{"formula": "CuAu-ordered In0.5Al0.5As", "sg": "P-4m2, No. 115", "case": "Al-site Hg", "xc": "the study of a defect (r2SCAN+rVV10, against HSE06's band edges)", "E_form (mid-gap Fermi level, growth conditions favoring the defect) [eV]": 0.48}
{"formula": "Nb8ScCo7Sr16O48", "sg": "Fm-3m, No. 225", "xc": "HSE", "formation energy from the elements [eV atom⁻¹]": -2.68}
{"formula": "Ba5As2O2", "sg": "C2/m, No. 12", "xc": "r2SCAN+rVV10", "B0 [GPa]": 35}
{"formula": "α-tin monoxide", "sg": "P4/nmm, No. 129", "xc": "r²SCAN", "formation energy from the elements [eV atom⁻¹]": -1.36, "lab value": "formation enthalpy = -285.8 kJ/mol (298 K)"}